First-principles data

Crystal & Symmetry & Case & experiment & Method & Remark & Result \\
\hline
Ga2 Mg5 Rh4 & P$\bar{1}$, No. 2 & neutral rhodium vacancy (11-fold site), supercell size: 33 atoms & - & BEEF-vdW & - & density of states within about 0.4 eV of the Fermi level 0.302 states/eV per atom \\
Fe1 Ni6 Pt2(100) & C2/m, No. 12 & 7.7 Å thick film & - & DFT-LDA & - & density of states within about 0.2 eV of the Fermi level 1.502 states/eV per atom; spin polarisation near the Fermi level -63.20 %; largest spin moment on one atom 2.732 μB \\
Al1 Au1 C2 V4 & P$\bar{6}$m2, No. 187 & neutral aluminum vacancy, 32-atom supercell, elemental reference states & - & DFT (r2SCAN) & - & formation energy 3.10 eV \\
Cd4 Se1 Te4 Zn1 & I$\bar{4}$m2, No. 119 & - & - & Stillinger-Weber (force field) & - & shear modulus (Hill average) 21.50 GPa; Young's modulus (Hill average) 55.91 GPa; elastic constant C11 79.61 GPa; elastic constant C12 26.53 GPa; elastic constant C13 34.63 GPa; elastic constant C33 68.69 GPa \\
hexagonal Ga2S3 & P61 & As substituting for S (site 1 of 3), 1 in 18 & undoped Ga2S3 (α): band gap 3.42 eV (77 K, transmission and reflectivity) & DFT (PBEsol) & - & calculated widest gap near the Fermi level 1.272 eV \\
Ag1 Cu7 La2 Si4 & Cm, No. 8 & - & - & PET-OMAD-S (machine-learned potential) & - & volume 15.5 Å³ per atom \\
Pb2 S1 Sn1 Te2 & P$\bar{3}$m1, No. 164 & selenium-for-sulfur substitution, 1 of 4 replaced & - & DFT (PBEsol) & - & substitution energy 0.01 eV \\
Nb1 Si2 Ta2(100) & P4/mbm, No. 127 & 13.4 Å thick film & - & DFT (r2SCAN) & - & density of states within about 0.2 eV of the Fermi level 0.548 states/eV per atom \\
Ag1 Al1 O2 & - & slab model of the (100) surface, ca. 11 Å thick & - & MS0 & - & ionization potential 5.34 eV \\
Al3 As5 B1 In1(11$\bar{2}$0) & R3m, No. 160 & 7.9 Å thick film & - & hybrid DFT (HSE06) & - & calculated band gap 1.59 eV \\
As1 Sc1 Te1 & Pnma, No. 62 & - & - & r2SCAN+SOC & - & calculated band gap 0.27 eV \\
Al4 Pt2 Ru1(10$\bar{1}$1) & R$\bar{3}$m, No. 166 & 10.8 Å thick film & - & r2SCAN+rVV10 & doubtful: it includes the strain energy of another functional's geometry & surface energy 2.15 J/m² \\